DFT results

- LaIrCu (0 1 1) surface (Imma): DFT (r2SCAN) work function 2.91 eV
- Sc4GaTe (1 0 0) surface (Pnma): DFT (r2SCAN) work function 2.82 eV
- Nd2Co2In (2 0 1) surface (P4/mbm): DFT (r2SCAN) work function 3.50 eV
- Hf3O (11-23) surface (R-3c): DFT (PBEsol) work function 3.90 eV
- La2InTe (3 2 1) surface (Fm-3m): DFT (r2SCAN) work function 3.07 eV
- Fe3AlSi2 (P6/mmm), (21-30) surface: DFT (r2SCAN) work function 4.12 eV
- Mn2Fe5Al (01-18) surface (R-3m): DFT (r2SCAN) work function 4.45 eV
- kappa-Hf9Mo4Co (10-11) surface, without spin polarization: DFT (r2SCAN) work function 3.84 eV
- C15 YAl2 (1 0 0) surface: DFT (r2SCAN) work function 3.24 eV
- TaMo3 (1 1 2) surface (Immm): DFT (r2SCAN) work function 4.57 eV
- MnPd7Ge2 (1 0 0) surface (I4/mmm): DFT (r2SCAN) work function 4.63 eV
- Sc2RuIr (Fm-3m), (110) surface: DFT (r2SCAN) work function 4.11 eV
- MnZr2Se4 (C2/m), (201) surface: DFT (r2SCAN) work function 4.40 eV
- Sc2SiTe (10-17) surface (R-3m): DFT (r2SCAN) work function 4.54 eV
- SrAgIn4 (1 5 0) surface (Cmcm): DFT (r2SCAN) work function 3.69 eV
- Pr3Sn5 (1 1 2) surface (Cmcm): DFT (r2SCAN) work function 3.97 eV
- W2Si (2 1 1) surface (I4/mcm): r2SCAN+rVV10 work function 4.68 eV
- Au2Al3 (P-3m1), (12-32) surface: DFT (r2SCAN) work function 4.38 eV
- Ta3W2 (1 1 0) surface (I4/mmm): r2SCAN+rVV10 work function 4.95 eV
- CaNi2Ge2 (0 0 1) surface (I4/mmm), without spin polarization: DFT (r2SCAN) work function 2.39 eV
- Sr2Rh3Zn (0001) surface (R-3m): DFT (r2SCAN) work function 2.12 eV
- RbHfSe2 (10-10) surface (P-3m1): r2SCAN+rVV10 work function 2.66 eV
- Ta2V3Ge (11-20) surface (P6_3/mmc): DFT (r2SCAN) work function 3.75 eV
- ScFe3Si2 (2 0 1) surface (Pmmn): DFT (r2SCAN) work function 3.54 eV